Si nitride Si-N bond cleavage by HF2⁻ (Si(OH)3-NH2 cluster, aqueous phase), 1 M etchant, 6 more waters treated explicitly, associative channel
functional: LC-ωPBE-D3(BJ)/SMD//B3LYP-D4
remark: this method missed its lab check
relative Gibbs energy of the pre-reactive complex (25 °C, separated reactants as zero): -3.0 kJ mol⁻¹
free energy of the Si–F bond-forming transition state TS1 relative to the isolated reactants at 25 °C: 23.6 kJ mol⁻¹
Gibbs free energy change for forming the intermediate adduct from the separated reactants at 25 °C: -27.5 kJ mol⁻¹
ΔG of TS2 vs. separated reactants (Si–N cleavage, 25 °C): -17.3 kJ mol⁻¹
product-complex free energy at 25 °C, referenced to the free reactants: -41.1 kJ mol⁻¹

I loss from SiH2I2* to give SiH2I* and I* on the Si-terminated (10-12) facet of TaSi2 already carrying 11.8 Si adatoms per nm², surface cell area 1.53 nm²
functional: harmonic transition-state theory on rev-vdW-DF2
remark: this method missed its lab check on clean surfaces' barriers
log10 kf(200 °C) in s⁻¹: 9.1
log10 kf(300 °C) in s⁻¹: 9.6
log10 kf(400 °C) in s⁻¹: 10.0
base-10 logarithm of the per-site reverse rate constant in s⁻¹ at 300 °C and unit coverages: -0.8
log10 of the reaction probability per gas-surface collision at 300 °C: -1.4

a-InGaZnO4 (cooling rate 270 K/ps), O atom (bonded to 2 Ga and 1 Zn; 2.99 Å from the defect) at an O vacancy with one H 3.5 Å away (charge -1; as H on metal; the missing O was bonded to 1 In and 3 Zn; the metals nearest to the vacant site are In at 1.6 Å, In at 1.8 Å, Zn at 2.0 Å, Zn at 3.6 Å and In at 3.9 Å)
functional: LAK on r2SCAN geometries
remark: such values missed their lab check; a learned potential made the glass; metals trap two of the electrons, and in HSE06 such forms are almost never as stable as charge +1; includes a lasting rearrangement of the glass
¹⁷O quadrupole coupling C_Q (eQV_zz/h): -2.94 MHz

α-cristobalite SiO2(101) with 4.9 single silanols per nm², etch step (*O)3SiF + HF(g) → (*O)2SiF2 + *OH (HF breaking the Si-O back bond; biaxially strained by -4%), 1.50 nm² cell
functional: HSE06-D3(BJ)//r2SCAN+rVV10 with a ωB97M-V cluster correction
remark: not checked against measurements
ΔE_ads prior to reaction (< 0 when bound): -0.65 eV
energy change on forming the product from the separated reactants: 0.25 eV

In-Zn-O in the amorphous phase (In:Zn at. ratio 1:5), In atom (neighbours O at 2.15, 2.16, 2.21, 2.22, 2.26 and 2.31 Å; nearest metal Zn at 2.98 Å; 5.68 Å from the defect) at an O vacancy holding one H (charge 0; as H on metal; the missing O was bonded to 1 In and 3 Zn; nearest metals Zn at 1.9 Å, Zn at 2.2 Å, Zn at 2.2 Å, In at 2.7 Å and Zn at 3.1 Å)
functional: DFT (r2SCAN)
remark: a learned potential made the glass; it may ionize in a larger cell; this form is never the stable one in HSE06
l = 0 component of the spin population in the atom's PAW augmentation sphere: 0.002 electrons
p spin population ρp inside the atom's PAW sphere: 0.000 electrons
nd↑ − nd↓ in the atom's PAW sphere: 0.000 electrons

clean α-Al2O3(0001), surface O atom (bonded to 3 Al, and to Nb of the adsorbate; level with the adsorbate-free surface's top heavy atom; one of 3 alike) beside intact adsorbed NbCl5, surface coverage 0.73 nm⁻²
functional: HSE06 ΔSCF on r2SCAN+rVV10 geometries
remark: its lab check passed, but had no case like this; at best metastable, as a reacted form is lower
O 1s core-level binding energy (CLBE, from the surface's pre-adsorption vacuum level, aligned to one measured peak): 536.25 eV
O 1s CLS relative to the substrate component: 1.02 eV

AlMe2(OiPr) adsorbed on bare Cu2O(111), 0.81 intact molecules per nm²
functional: r2SCAN+rVV10
remark: not checked against measurements; counts from the monomer, though the vapour can be largely dimers; at best metastable, as a reacted form is lower in r2SCAN+rVV10
adsorption energy, defined as E(adsorbate/surface) − E(surface) − E(free adsorbate): -3.07 eV

carbon (#227), Co_C, total magnetic moment 1 μB for q = 0 and 2 μB for q = -1
functional: DFT (r2SCAN)
mass-weighted displacement ΔQ between charge states 0 and -1: 0.82 amu^½ Å
largest atom displacement on changing charge state, 0/-1: 0.09 Å